Computed values

formula; system; method; calculated band gap Eg [eV]
Rh2Pd3; (0001) film, about 11 Å thick ({111} on the underlying cubic axes), with Cu for the outermost Rh; HSE06; 0.00